Simulation summary

r²SCAN predicts that TiCu4Al (space group Cmmm, #65) has a reflectance (450 nm) of 50 %, a reflectance (550 nm) of 51 %, a reflectance (633 nm) of 53 % and a reflectance (650 nm) of 53 %.
r²SCAN gives Mg5InAl2 (space group I4/mcm) a reflectance (450 nm) of 82 %, a reflectance (550 nm) of 83 %, a reflectance (633 nm) of 82 % and a reflectance (650 nm) of 82 %.